Sc2Co3Ir3B4 (P6/mmm), 1 + 1 superlattice by mBEEF (remark: doubtful: it includes the strain energy of another functional's geometry) -> formation energy -0.54 eV/atom
tetragonal indium vanadate (I4₁/a) by PBEsol -> median energy of the optical transitions 5.846 eV
monoclinic CrMnAsP (Pm), 1 + 1 superlattice by SevenNet-0 (machine-learned potential) -> volume 13.3 Å³/atom
germanium phosphide, 2D sheet, two layers, parallel, P over Ge by rVV10 -> ionization energy 5.31 eV